First-principles data

Compound & Space group & Method & Effective Bohr radius of the Mott-Wannier exciton [angstrom] & Exciton binding energy in the hydrogenic Wannier model [eV] \\
\hline
ordered W0.5Mo0.5Te2 & P-6m2 & the Wannier-Mott model (on r²SCAN's masses and permittivity) & 21.1 & 0.023 \\
cesium tin iodide (CsSnI3) & P4/mbm & the Wannier-Mott model (on r²SCAN's masses and permittivity) & 92.2 & 0.011 \\
ordered CuGaSe1.5S0.5 & C2 & the Wannier-Mott model (on r²SCAN's masses and permittivity) & 60.9 & 0.013 \\
Pb2HgBr2F2 & I4/mmm & the Wannier-Mott model (on r²SCAN's masses and permittivity) & 4.8 & 0.286 \\
Ge2I3SbTe2 & R3m & the Wannier-Mott model (on r²SCAN's masses and permittivity) & 24.1 & 0.023 \\
H4IrLi3 & Cmcm & the Wannier-Mott model (on r²SCAN's masses and permittivity) & 35.6 & 0.018 \\